First-principles data

Within HSE06+D3(BJ), Ga2NP (Pmma) (remark: doubtful: it includes the strain energy of another functional's geometry) is found to have a heat of formation of -0.09 eV per atom.

Within r²SCAN, Rb3FeO4 (I4/mmm) is found to have a heat of formation of -1.40 eV per atom.